When an O atom (neighbours Ga at 1.86 Å (which has 4 O), Ga at 1.88 Å (4 O), Zn at 1.98 Å (4 O); 2.56 Å from the defect) at interstitial H (charge -1; as H on metal; nearest metals Ga at 1.6 Å, Ga at 2.1 Å, Zn at 3.3 Å, In at 3.3 Å and Ga at 3.3 Å) in amorphous InGaZnO4 is calculated with r²SCAN (remark: such values missed their lab check; a learned potential made the glass; usually not the lowest form at this charge; the sign means little, as η is near 1), the NQCC C_Q for ¹⁷O is 5.22 MHz and the ηQ is 0.86.